First-principles data

| formula | system | theory | remark | result |
|---|---|---|---|---|
| a-In–Ga–Zn–O with cation ratio In:Ga:Zn = 1:1:2 | O atom (bonded to 1 Ga and 3 Zn; 3.95 Å from the defect) at interstitial H (charge -1; as a hydroxyl; nearest metals Ga at 2.3 Å, Zn at 2.4 Å, Zn at 2.5 Å, Zn at 2.5 Å and In at 3.1 Å) | DFT (r2SCAN) | such values missed their lab check; a learned potential made the glass; it may ionize in a larger cell; metals trap two of the electrons, and in HSE06 such forms are almost never as stable as charge +1 | quadrupole coupling C_Q of ¹⁷O 1.30 MHz; field-gradient asymmetry η 0.39 |
| amorphous In-Ga-Zn oxide (In:Ga:Zn = 5:1:6) | O atom (bonded to 2 In and 1 Zn; 3.10 Å from the defect) at an O vacancy holding one H (charge -1; as H on metal; the missing O was bonded to 3 In; nearest metals In at 1.9 Å, In at 2.2 Å, In at 2.4 Å, In at 2.5 Å and Ga at 3.6 Å) | HSE06 on r2SCAN geometries | such values missed their lab check; a learned potential made the glass; it may ionize in a larger cell; metals trap two of the electrons, and in HSE06 such forms are almost never as stable as charge +1; includes a lasting rearrangement of the glass | quadrupole coupling C_Q of ¹⁷O 5.17 MHz |
| amorphous InGaZnO4 | O atom (bonded to 1 In, 1 Ga and 2 Zn; 3.94 Å from the defect) at interstitial H (charge -1; as H on metal; nearest metals In at 1.8 Å, In at 2.0 Å, Ga at 2.7 Å, Zn at 2.7 Å and Zn at 3.0 Å) | DFT (r2SCAN) | such values missed their lab check; a learned potential made the glass; usually not the lowest form at this charge; includes a lasting rearrangement of the glass; the sign means little, as η is near 1 | quadrupole coupling C_Q of ¹⁷O -1.38 MHz; field-gradient asymmetry η 0.90 |
| amorphous Ga-Zn mixed oxide with a molar Ga-to-Zn ratio of 1:1 | O atom (bonded to 2 Ga and 2 Zn at 1.82 to 2.39 Å), melt-quench model no. 1, without defects | DFT (r2SCAN) | such values missed their lab check; a learned potential made the glass | quadrupole coupling C_Q of ¹⁷O -4.27 MHz; field-gradient asymmetry η 0.86 |